DFT results

1. Pd-Co compound PdCo<sub>5</sub> (space group #187), (11-20)-plane biaxial strain: +2.4%, cell clamped out of plane: DFT-LDA density of states within about 0.2 eV of the Fermi energy 1.024 states/eV per atom, degree of spin polarisation around E<sub>F</sub> -65.65 %, highest spin moment of any atom 1.734 μ_B
2. ZrHf<sub>3</sub>Si<sub>4</sub> (zirconium hafnium silicide) (space group #6), ε<sub>biax</sub> = -2.4% in the (001) plane: GGA-PBEsol density of states within about 0.2 eV of the Fermi energy 0.245 states/eV per atom
3. Zn-Zr compound ZnZr<sub>2</sub> (space group #139), constrained to the AuZr<sub>2</sub> lattice: DFT-LDA density of states within about 0.2 eV of the Fermi energy 1.126 states/eV per atom, average Fermi velocity 3.156 10⁵ m/s
4. K6CTe (space group P-6m2): r²SCAN (remark: doubtful) density of states within about 0.2 eV of the Fermi energy 0.363 states/eV per atom
5. MnP-type NiGe, +2.25% [100]/[010] shear strain: GGA-PBE density of states within about 0.2 eV of the Fermi energy 0.278 states/eV per atom
6. Y<sub>2</sub>PdO<sub>4</sub> (yttrium palladium oxide) (space group #139): PBE+U density of states within about 0.2 eV of the Fermi energy 0.254 states/eV per atom
7. Zn-Ga compound Zn<sub>3</sub>Ga (space group #71), ε<sub>biax</sub> = -1% in the (001) plane: DFT-LDA density of states within about 0.2 eV of the Fermi energy 0.276 states/eV per atom, average Fermi velocity 13.21 10⁵ m/s
8. NbMoN<sub>2</sub> (niobium molybdenum nitride) (space group #164), [0001] axis strained uniaxially by -3%: TPSS density of states within about 0.2 eV of the Fermi energy 0.379 states/eV per atom
9. CrN (chromium nitride) (space group #139), constrained to the MoN lattice: PBE+D3(BJ) (remark: doubtful) density of states within about 0.2 eV of the Fermi energy 0.775 states/eV per atom, average Fermi velocity 3.366 10⁵ m/s
10. Sc<sub>2</sub>TaNbSe<sub>6</sub> (scandium tantalum niobium selenide) (space group #146), (0001)-plane biaxial strain: +3%, cell clamped out of plane: GGA-PBEsol density of states within about 0.2 eV of the Fermi energy 0.583 states/eV per atom
11. Ge<sub>3</sub>Sn (space group #187): DFT-LDA density of states within about 0.2 eV of the Fermi energy 0.458 states/eV per atom
12. Ta<sub>2</sub>VN<sub>3</sub> (tantalum vanadium nitride) (space group #174): vdW-DF-cx (remark: doubtful) density of states within about 0.2 eV of the Fermi energy 0.187 states/eV per atom
13. Ti<sub>3</sub>IrSi<sub>4</sub> (titanium iridium silicide) (space group #6), [100] axis strained uniaxially by -2.25%: GGA-PBE density of states within about 0.2 eV of the Fermi energy 0.608 states/eV per atom
14. NbPI (space group #187): vdW-DF-C09 density of states within about 0.2 eV of the Fermi energy 0.957 states/eV per atom
15. IrSi (iridium silicide) (space group #216): GGA-PBEsol density of states within about 0.2 eV of the Fermi energy 0.376 states/eV per atom, average Fermi velocity 8.373 10⁵ m/s, energy relative to the Pnma phase 640.7 meV per atom
16. Ti-Co-Cu-Al compound TiCoCuAl (space group #99): GGA-PBE density of states within about 0.2 eV of the Fermi energy 0.691 states/eV per atom, average Fermi velocity 3.017 10⁵ m/s
17. CoNiGe2 (space group Pmm2), on the lattice of CoNiSn2: GGA-PBEsol density of states within about 0.2 eV of the Fermi energy 0.683 states/eV per atom, average Fermi velocity 2.440 10⁵ m/s, degree of spin polarisation around E<sub>F</sub> -56.41 %, highest spin moment of any atom 0.753 μ_B
18. TaSbS<sub>5</sub> (space group #107), at a pressure of 20 GPa: GGA-PBEsol density of states within about 0.2 eV of the Fermi energy 0.543 states/eV per atom
19. Nb<sub>2</sub>V<sub>2</sub>CN<sub>3</sub> (space group #8), [001] axis strained uniaxially by -2%: GGA-PBEsol density of states within about 0.2 eV of the Fermi energy 0.456 states/eV per atom
20. trigonal VWS2Se2 (space group P3m1): rev-vdW-DF2 density of states within about 0.2 eV of the Fermi energy 0.320 states/eV per atom, degree of spin polarisation around E<sub>F</sub> -34.48 %, highest spin moment of any atom 0.717 μ_B
21. AuGaTe<sub>2</sub> (gold gallium telluride) (space group #156), ε<sub>biax</sub> = +2% in the (0001) plane: optB88-vdW density of states within about 0.2 eV of the Fermi energy 0.316 states/eV per atom, E(ε) − E(0) 7.278 meV per atom, mean in-plane stress (negative in compression) 1.704 GPa
22. simple cubic Si, (111)-plane biaxial strain: +2%, cell clamped out of plane: DFT-LDA density of states within about 0.2 eV of the Fermi energy 0.446 states/eV per atom, average Fermi velocity 12.86 10⁵ m/s, E(ε) − E(0) 9.290 meV per atom, mean in-plane stress (negative in compression) 4.481 GPa
23. AuGaSeTe (space group #160), (0001)-plane biaxial strain: +1%, cell clamped out of plane: vdW-DF-cx density of states within about 0.2 eV of the Fermi energy 0.192 states/eV per atom, average Fermi velocity 3.749 10⁵ m/s
24. Co2NiSi6 (space group P-3m1), +2.4% biaxial strain in the (11-20) plane, other dimensions held: GGA-PBE density of states within about 0.2 eV of the Fermi energy 0.261 states/eV per atom, mean in-plane stress (negative in compression) 8.396 GPa